Simulation summary

NpRbGeO$_{5}$ (space group C2/c, No. 15)
functional: r2SCAN
volume per atom: 16.3 A^3/atom

LaW2B6 (space group Immm)
functional: r2SCAN
volume per atom: 10.7 A^3/atom

CaAg2SnSe4 (space group I222)
functional: r2SCAN+rVV10
volume per atom: 26.0 A^3/atom

CaMg4Zn2 (space group P42/mnm)
functional: r2SCAN
volume per atom: 22.3 A^3/atom

AgMg(SeO3)2 (space group C2/m)
functional: r2SCAN
volume per atom: 14.6 A^3/atom

Sn$_{5}$Ga$_{2}$Ca$_{4}$ (space group P2/m, No. 10)
functional: r2SCAN
volume per atom: 27.6 A^3/atom

IrBr$_{3}$Cl (space group Cc, No. 9)
functional: r2SCAN+rVV10
volume per atom: 26.0 A^3/atom

SnCrZnF$_{6}$ (space group Cc, No. 9)
functional: r2SCAN+U
volume per atom: 15.4 A^3/atom

LiRbSi$_{2}$O$_{5}$ (space group P2$_{1}$, No. 4)
functional: r2SCAN
volume per atom: 13.5 A^3/atom

Al$_{2}$Au$_{3}$Mg (space group P4/mmm, No. 123)
functional: r2SCAN
volume per atom: 16.6 A^3/atom

Sc3TiCu4 (space group P4/mmm)
functional: r2SCAN
volume per atom: 16.3 A^3/atom

Au$_{3}$Y$_{4}$Ge (space group Pmm2, No. 25)
functional: r2SCAN
volume per atom: 23.8 A^3/atom